Computed values

| compound | system | method | remark | result |
|---|---|---|---|---|
| InGaZnO4 (amorphous, quench rate = 270 K/ps) | In atom (bonded to 5 O; 3.97 Å from the defect) at an O vacancy (charge 0; the missing O was bonded to 1 In, 1 Ga and 2 Zn; nearest metals Ga at 1.7 Å, In at 1.8 Å, Zn at 2.5 Å, Zn at 2.6 Å and Ga at 3.4 Å) | r²SCAN | not checked against measurements; a learned potential made the glass; with the core hole its sign may differ | In 1s binding energy shift without final-state effects, relative to the In average in the defect-free film 0.33 eV; defect-induced initial-state shift in the In 1s binding energy of the same atom 0.08 eV |
| gaseous Os(OH)4 | name: tetrahydroxoosmium | ωB97X-D3(BJ) | a ground state's spin is unsure | center-to-ligand d_min(Os–O) 1.848 Å; longest Os–O distance from the central atom to a ligand 1.923 Å; smallest ∠(O–Os–O) 88 degrees; largest oxygen–osmium–oxygen bond angle 179 degrees |
| non-defect Si–Si bond near the interface of Si(001) covered by SiO2 | 0.2 Å into the amorphous SiO2 from interface 2, total charge 0, reaction: Si-Si + H2 → Si-H + H-Si | RPBE | one path at one site in one model; a route with other bond changes is lower; not checked against measurements | ETS − EIS 2.29 eV; reverse barrier 1.93 eV |
| InAs (F-43m) with Se on 3.7% of the As sites (6.6×10²⁰ cm⁻³) | periodic array of neutral dopants, at the undoped r2SCAN+rVV10 lattice, no spin-orbit coupling | r²SCAN | the same calculation in HSE06 missed its lab check | increase in the optical gap ΔEg,opt (undoped host, rigid bands, equal electron density) 1.449 eV; rigid-band conductivity effective mass of the pure host at the same free-electron density 0.239 m_0; bare plasma frequency ωp of the pristine host under rigid-band n-type doping to the same carrier density 1.95 eV |
| hydroxylated (001)-oriented monoclinic HfO2 with 7.6 bridging OH nm⁻², plus 3.8 adsorbed HCl nm⁻² | reaction HCl(g) → HCl(surface, split or whole), 1.05 nm² supercell | RPBE//r2SCAN+rVV10 | not checked against measurements | average reaction energy from zero to this coverage -0.70 eV; mean ΔE_rxn from 1.9 nm⁻² up to this coverage -0.61 eV |
| polar orthorhombic (Pca21) Hf0.5Zr0.5O2 with Nd on 18.8% of the cation sites and compensating vacancies on 4.69% of the O sites | stress-free, one quasi-random Hf13Zr13Nd6O61 cell | r2SCAN+rVV10 | the polar phase is strongly distorted | average effective coordination number of O 3.3; d_mean(O), bond length 2.160 Å |
| the intermediate in the aqueous cleavage of the Ge-Ge bond of GeH2(GeH3)-GeH3 (a cluster model of germanium) by OH⁻ with N(CH3)4⁺ | 3 further explicit waters, etchant at 1 mol/L, its parts already together, direct path with no adduct; at this point: with the bond broken and a new group on the center | ωB97M-V/SMD//B3LYP-D4 | - | charge of the central Ge in Knizia's intrinsic atomic orbital scheme 0.67 e; q_IAO(leaving Ge) -0.40 e; WBI of the newly formed Ge–O bond 0.72 |
| amorphous In-Zn-O with In:Zn = 1:2 | In atom (bonded to 5 O at 2.03 to 2.32 Å), no defects, quench #1 | LAK on r2SCAN geometries | such values missed their lab check, which had only other elements; a learned potential made the glass; the sign means little, as η is near 1 | ¹¹⁵In quadrupole coupling C_Q (eQV_zz/h) -307 MHz |
| a regular Ga-O bond near the interface of amorphous HfO2 on amorphous InGa3Zn2O8 | 1.6 Å into the amorphous InGa3Zn2O8 from interface 2, total charge 0, reaction: among the atoms of Ga-O + H2, a step that breaks Ga-O, In-O, In-O, Hf-O, Hf-H and H-H and forms In-H, O-Hf and O-H | r2SCAN+rVV10 + transition-state theory with a kT/h prefactor | one path at one site in one model; a more direct path may be much lower; the reactants have a lower arrangement; not checked against measurements | common logarithm of the forward rate coefficient in s⁻¹, with zero-point correction, at 125 °C -1.5; common logarithm of the forward rate coefficient in s⁻¹, with zero-point correction, at 400 °C 4.6 |
| amorphous In-Zn oxide (In:Zn = 1:3) | O atom (bonded to 4 Zn; 3.02 Å from the defect) at an O vacancy (charge +2; the missing O was bonded to 4 Zn; nearest metals Zn at 2.4 Å, Zn at 2.5 Å, Zn at 2.5 Å, Zn at 2.6 Å and Zn at 2.8 Å) | HSE06 on r2SCAN geometries | such values missed their lab check; a learned potential made the glass | ¹⁷O QCC (C_Q) 1.11 MHz |
| aqueous conversion of [MoO2(C2HO4)2(H2O)2] (distorted octahedral, singlet, ligand bound by 2 carboxyl O, protonated at carboxyl O ×2) to [MoO2(C2HO4)2(H2O)] (octahedral, singlet, ligand bound by 3 carboxyl O, protonated at carboxyl O ×2) | balanced by liquid water; ligand, in any protonation state: oxalate | r2SCAN-D4/SMD//B3LYP-D4 with no outer waters | not checked against measurements | standard-state Gibbs free energy change (25 °C) -16.9 kJ/mol |
| MoO2Br2/Mo(111) | - | r2SCAN+rVV10//rev-vdW-DF2 | the same calculation in rev-vdW-DF2 missed its lab check on binding energies | free energy of adsorption with harmonic vibrational contributions at 200 °C and 10 Pa -5.70 eV; free energy of adsorption with harmonic vibrational contributions at 300 °C and 10 Pa -5.41 eV; free energy of adsorption with harmonic vibrational contributions at 400 °C and 10 Pa -5.12 eV |